{"formula": "SrAg2GeSe4", "sg": "I222", "xc": "r2SCAN+rVV10", "volume [Å³ per atom]": 25.1}
{"formula": "Sc7SbSe5", "sg": "Cmcm", "xc": "r2SCAN+rVV10", "volume [Å³ per atom]": 21.1}
{"formula": "wurtz-stannite Ag2ZnSiS4", "xc": "HSE06 hybrid DFT", "volume [Å³ per atom]": 21.1}
{"formula": "NiFeV4O12", "sg": "P-1", "xc": "r2SCAN meta-GGA", "volume [Å³ per atom]": 11.1}
{"formula": "Ba2NbO4", "sg": "I4/mmm", "xc": "r2SCAN+rVV10", "volume [Å³ per atom]": 15.9}
{"formula": "Ti2CuAl3", "sg": "R-3m", "xc": "r2SCAN meta-GGA", "volume [Å³ per atom]": 15.1}
{"formula": "Ti63Bi", "sg": "Fmm2", "xc": "r2SCAN meta-GGA", "volume [Å³ per atom]": 17.4}
{"formula": "PaCu2Ga2", "sg": "P4/nmm", "xc": "r2SCAN meta-GGA", "volume [Å³ per atom]": 16.6}